We ran r2SCAN on a neutral Sc vacancy defect in CaN4Sc2Si (No. 63) (48-atom cell, μi = μi(pure element)) and found that its energy of formation is 10.38 eV.